{"compound": "N on O's site with added H near the interface of amorphous Al2O3 on amorphous InGaZn4O7", "system": "2.2 Å into the amorphous InGaZn4O7 from interface 1", "method": "HSE06", "remark": "one site in one model; includes a wider rearrangement of the stack; the passivant doesn't stay bonded at the defect; an unsure charge correction; its depth differs with its charge; not checked against measurements", "binding energy (positive if bound) relative to interstitial H 6.9 Å into the amorphous InGaZn4O7, Fermi level at the VBM of amorphous InGaZn4O7 [eV]": -0.62}